Computed values

With r2SCAN, we obtain for La₃Pd₂Cu₉ in Immm a ΔEf of -0.26 eV per atom.
Calculations on CaCu2F6 in I4/mmm with r2SCAN yield a ΔEf of -2.57 eV per atom.
With r2SCAN+rVV10, we obtain for Ag₂MnGeTe₄ in Pmn2₁ a ΔEf of -0.17 eV per atom.
Calculations on Ti₂NiPtGa₂ in P6̄m2 with r2SCAN yield a ΔEf of -0.70 eV per atom.
Calculations on HfTi2IrAu2Al3 in Amm2 with r2SCAN yield a ΔEf of -0.72 eV per atom.
Calculations on CuScW₂O₈ in P1̄ with r2SCAN yield a ΔEf of -2.40 eV per atom.
Calculations on YRhCu4 in F-43m with r2SCAN yield a ΔEf of -0.26 eV per atom.
With r2SCAN, we obtain for Rb₂Zr₃OF₁₂ in R3̄m a ΔEf of -3.89 eV per atom.
With r2SCAN, we obtain for La₂IrCu in Amm2 a ΔEf of -0.50 eV per atom.
With r2SCAN, we obtain for HfTa₂Si in Cmcm a ΔEf of -0.51 eV per atom.
With r2SCAN, we obtain for CaY₂Pt₉ in R3̄m a ΔEf of -0.93 eV per atom.
With r2SCAN+U, we obtain for CuCoCrO₄ in P4₁22 a ΔEf of -1.51 eV per atom.
Calculations on ordered K₀.₅Na₁.₅AgP in Pm with r2SCAN yield a ΔEf of -0.41 eV per atom.
With r2SCAN+rVV10, we obtain for KYPaS₄ in Imma a ΔEf of -1.98 eV per atom.
With r2SCAN+rVV10, we obtain for LaInBr in R-3m a ΔEf of -1.39 eV per atom.
With r2SCAN, we obtain for PbCePuO₂ in I4mm a ΔEf of -2.60 eV per atom.
With r2SCAN+U, we obtain for NiMn₃Sn₂(PO₄)₆ in P1 a ΔEf of -2.18 eV per atom.
Calculations on LiHgSeI in Pmma with r2SCAN+rVV10 yield a ΔEf of -0.79 eV per atom.
With r2SCAN, we obtain for Hf₃Co₂Si₃ in Cmcm a ΔEf of -0.82 eV per atom.
With r2SCAN, we obtain for barium cuprate (BaCuO₂) in P3₁21 a ΔEf of -1.77 eV per atom.
Calculations on C₁₅H₁₄F₂N₂O in P2₁2₁2 with r2SCAN+rVV10 yield a ΔEf of -0.24 eV per atom.
With r2SCAN+U, we obtain for CoP₃O₉ in P1̄ a ΔEf of -2.09 eV per atom.
With r2SCAN+rVV10, we obtain for Rb₃K₃PbI₈ in R3̄m a ΔEf of -1.50 eV per atom.
With r2SCAN+rVV10, we obtain for CsK2InCl4 in P2/m a ΔEf of -1.93 eV per atom.